Calculated properties

DFT (PBEsol) run on CoIr2NiSi2 (I-4, no. 82) finished: N(E) within ~0.4 eV of E_F = 0.803 states/eV per atom, isotropic shear modulus μ (Hill approximation) = 69.62 GPa, isotropic Young's modulus in the Voigt–Reuss–Hill (VRH) scheme = 189.7 GPa, frequency of the highest optical mode at Γ in the computed cell = 466.0 cm^-1, formation energy referenced to the P-4m2 phases of Ir3NiSi2 and Co3NiSi2 = 20.36 meV per atom, polycrystalline Poisson's ratio ν (Hill average) = 0.362
GFN1-xTB (tight binding) run on Zr3PtSe8 (P-3m1, no. 164), at p = 6 GPa (remark: doubtful: it relaxed to a cell whose proportions differ from the given one's by over 8%) finished: N(E) within ~0.4 eV of E_F = 1.218 states/eV per atom